{"compound": "MnSb3 (manganese antimonide)", "space_group": "Im-3", "method": "r²SCAN", "magnetic moment [μB/atom]": 0.0}
{"compound": "Cu2AlCrO4 (copper aluminum chromium oxide)", "space_group": "P-3m1", "method": "r²SCAN+U", "magnetic moment [μB/atom]": 0.0}
{"compound": "Fe3Ge (iron germanide)", "space_group": "Pm-3m", "method": "r²SCAN+rVV10", "magnetic moment [μB/atom]": 1.9, "expt.": "saturation moment per atom 1.65 μB (cubic)"}
{"compound": "Mo7C2 (molybdenum carbide)", "space_group": "P-3m1", "method": "r²SCAN", "magnetic moment [μB/atom]": 0.0}
{"compound": "Ti3VFe2C", "space_group": "Fd-3m", "method": "r²SCAN", "magnetic moment [μB/atom]": 0.2}
{"compound": "NiCu4P2", "space_group": "Pbcm", "method": "r²SCAN+rVV10", "magnetic moment [μB/atom]": 0.0}
{"compound": "HfWO4", "space_group": "P-421m", "method": "r²SCAN", "magnetic moment [μB/atom]": 0.0}
{"compound": "Al3TcO6 (aluminum technetium oxide)", "space_group": "P2/c", "method": "r²SCAN", "magnetic moment [μB/atom]": 0.0}
{"compound": "WOI2", "space_group": "Cmce", "method": "r²SCAN+rVV10", "magnetic moment [μB/atom]": 0.0}
{"compound": "Hf2SnO6 (hafnium tin oxide)", "space_group": "P-3m1", "method": "r²SCAN+rVV10", "magnetic moment [μB/atom]": 0.0}
{"compound": "Ga2Ge3N4", "space_group": "R-3m", "method": "r²SCAN", "magnetic moment [μB/atom]": 0.0}
{"compound": "Cs2Cu3SbF11", "space_group": "Cm", "method": "r²SCAN+U", "magnetic moment [μB/atom]": 0.0}
{"compound": "MnZn2Ga2P4 (manganese zinc gallium phosphide)", "space_group": "Cm", "method": "r²SCAN+rVV10", "magnetic moment [μB/atom]": 0.2}
{"compound": "SrGe2O4", "space_group": "P21/c", "method": "r²SCAN", "magnetic moment [μB/atom]": 0.0}
{"compound": "Ag3VO4 (silver vanadium oxide)", "space_group": "Pnma", "method": "HSEsol", "magnetic moment [μB/atom]": 0.0}
{"compound": "Cu2AuAsS4", "space_group": "I-42m", "method": "r²SCAN+rVV10", "magnetic moment [μB/atom]": 0.0}
{"compound": "Zn2SnO3(CO3)", "space_group": "P2/m", "method": "r²SCAN+rVV10", "magnetic moment [μB/atom]": 0.0}
{"compound": "Ge2N", "space_group": "Pm", "method": "r²SCAN", "magnetic moment [μB/atom]": 0.0}
{"compound": "CaGeO2(O2)", "space_group": "P2_1/c", "method": "r²SCAN+rVV10", "magnetic moment [μB/atom]": 0.0}
{"compound": "Ag2CuPO4", "space_group": "P2_1/c", "method": "r²SCAN+rVV10", "magnetic moment [μB/atom]": 0.0}
{"compound": "NbPTe3Se", "space_group": "P4/nmm", "method": "r²SCAN+rVV10", "remark": "the magnetic order is undecided", "magnetic moment [μB/atom]": 0.0}
{"compound": "Sr2Mg3O5 (strontium magnesium oxide)", "space_group": "Pmmm", "method": "r²SCAN", "magnetic moment [μB/atom]": 0.0}
{"compound": "MnNb2N3 (manganese niobium nitride)", "space_group": "Cmcm", "method": "r²SCAN", "magnetic moment [μB/atom]": 0.0}
{"compound": "La10CoPdBi10", "space_group": "P-4", "method": "r²SCAN", "remark": "the magnetic order is undecided", "magnetic moment [μB/atom]": 0.1}
{"compound": "FeF5 (iron fluoride)", "space_group": "I4_1md", "method": "r²SCAN+U", "magnetic moment [μB/atom]": 0.0}
{"compound": "HfNb2O7 (hafnium niobium oxide)", "space_group": "Ima2", "method": "r²SCAN+rVV10", "magnetic moment [μB/atom]": 0.0}
{"compound": "BiGaZrO5 (bismuth gallium zirconium oxide)", "space_group": "I4/mmm", "method": "r²SCAN+rVV10", "magnetic moment [μB/atom]": 0.0}
{"compound": "AgRhTe2", "space_group": "R3m", "method": "r²SCAN", "magnetic moment [μB/atom]": 0.0}
{"compound": "SrHf2CoP4 (strontium hafnium cobalt phosphide)", "space_group": "Cmmm", "method": "r²SCAN", "magnetic moment [μB/atom]": 0.0}
{"compound": "Cu2HgSn2O4 (copper mercury tin oxide)", "space_group": "P2_1/c", "method": "r²SCAN+rVV10", "magnetic moment [μB/atom]": 0.0}
{"compound": "Mn(NH2)2", "space_group": "P4_2/nmc", "method": "r²SCAN+U+rVV10", "magnetic moment [μB/atom]": 0.0}
{"compound": "Pt2TeSe4", "space_group": "P3m1", "method": "r²SCAN+rVV10", "magnetic moment [μB/atom]": 0.0}